Compound; Case; Functional; Remark; Result
an intermediate of the gas-phase protolysis Si(CH3)3(N(CH3)2) + HI → SiI(CH3)3 + HN(CH3)2; singlet, whose only reacting bonds are the old Si-N and the new H-N; ωB97X-D3(BJ); -; "H-N distance (bond that the reaction forms) 1.08 Å; H-N Mayer bond order (bond that the reaction forms) 0.70"
gaseous Mo(CO)4(SMe2); name: tetracarbonyl(dimethyl sulfide)molybdenum; ωB97M-V//ωB97X-D3(BJ); -; root-mean-square radius of the extra electron's orbital in the relaxed anion 2.2 Å
freestanding (010)-oriented antipolar Pbca Hf0.5Zr0.5O2 thin film with a thickness of 6 cation layers; 10.0 x 5.2 x 5.1 Å reference cell for hkl, interleaved Hf and Zr planes, top and bottom surfaces each with 5 H2O adsorbed per 51 Å² cell; r²SCAN+rVV10; "not checked against measurements; some molecules are loosely bound and turn easily; sensitive to the arrangement of H"; "mean cation Bader charge in cation layer 1 (counted from the face with the higher vacuum level) 2.69 e; mean cation Bader charge in cation layer 2 (counted from the face with the higher vacuum level) 2.67 e; mean cation Bader charge in cation layer 3 (counted from the face with the higher vacuum level) 2.67 e; mean cation Bader charge in cation layer 4 (counted from the face with the higher vacuum level) 2.67 e; mean cation Bader charge in cation layer 5 (counted from the face with the higher vacuum level) 2.67 e; mean cation Bader charge in cation layer 6 (counted from the face with the higher vacuum level) 2.69 e"
amorphous SiO2 with one OH group per six Si atoms (Si36O75H6 model); one Ne atom, at rest in the lowest-energy site of one cell, centered 3.27 Å from the nearest atom of the pristine glass, shortest contact Ne–O 3.27 Å; r²SCAN+rVV10; the glass is a bond-switching model; "Bader charge of Ne -0.01 e; largest displacement of an atom of the glass 0.02 Å; strain energy of the glass 0.00 eV"
AlN(0001) with a 3:4 ratio of adsorbed F to top-layer Al; "Cl atom (in AlCl2; bonded to Al, and to Al of the surface) of reacted AlCl3 (split into AlCl2 (on Al and F) and Cl (on Al)), adsorbed at a surface density of 1.00 × 10¹⁴ per cm²"; r²SCAN ΔSCF on r²SCAN+rVV10 geometries; "its lab check passed, but had no case like this; the slab has an unscreened polarization field; the slab's own field lowers the top's lines by roughly 0.55 eV against the substrate's; other products may be lower"; core-level Cl 2p3/2 binding energy (from the vacuum level of the adsorbate-free surface, calibrated to one measured line) 206.35 eV
aqueous cleavage of the Si-F bond of Si(OSiH3)3-F (a cluster model of fluorinated SiO2) by NH3; associative pathway, 3 additional explicit waters, etchant concentration 1 mol/L; LC-ωPBE-D3(BJ)/SMD//B3LYP-D4; "this method missed its lab check; the change with temperature is unreliable"; log10 of the Eyring rate per bond in s⁻¹ (80 °C, 1 mol/L of etchant) -2.2
alpha-quartz silica; Al atom occupying a Si lattice site, charge +1, spin 1, about C2 symmetry, nucleus: O with 2 Si at 1.59 to 1.64 Å, 2.55 Å from the atom with the most spin, mean of 2 alike; HSE; HSE06, which gave the structure, may spread the hole too far; "isotropic ¹⁷O hyperfine coupling a -1.49 MHz; axial ¹⁷O hyperfine coupling b (A∥ = a + 2b) -5.90 MHz; quadrupole coupling eQVzz/h of ¹⁷O -4.98 MHz; field-gradient asymmetry η 0.42; net spin on the atom (in its Voronoi cell) 0.064 electrons; net s spin on the atom (in its PAW sphere) 0.001 electrons"
gas-phase ion-pair formation e⁻ + InH2Et → InH2⁻ + C2H5⁺ + e⁻; -; B2GP-PLYP-D3(BJ)//ωB97X-D3(BJ); not checked against measurements; thermochemical threshold energy at 0 K 9.24 eV